{"compound": "Cd1 Hg2 Te5 Zn2", "space_group": "I-4m2", "method": "Stillinger-Weber (force field)", "shear modulus (Hill average) [GPa]": 17.56, "Young's modulus (Hill average) [GPa]": 46.79, "elastic constant C11 [GPa]": 76.10, "elastic constant C12 [GPa]": 29.17, "elastic constant C13 [GPa]": 36.20, "elastic constant C33 [GPa]": 63.39}
{"compound": "Pt1 S1 Se1", "space_group": "C2/m", "system": "(100) biaxial strain, ε = -1.2%", "method": "HSE06+D3(BJ)", "calculated band gap [eV]": 0.83}
{"compound": "B1 C1 Ta2", "space_group": "P-3m1", "method": "DFT (r2SCAN)", "volume [Å³ per atom]": 12.4}
{"compound": "In2 Mg1 S4", "space_group": "I-42m", "method": "DFT (r2SCAN)", "mean electron mass [electron masses]": 0.23}